Simulation summary

1. rhombohedral silver thioarsenite in R3c, holes: r²SCAN + spin-orbit coupling Seebeck coefficient S at T = 300 K and doping concentration 1e+18 cm⁻³ 427 uV/K, Seebeck coefficient S at T = 300 K and doping concentration 1e+19 cm⁻³ 234 uV/K, Seebeck coefficient S at T = 300 K and doping concentration 1e+20 cm⁻³ 80 uV/K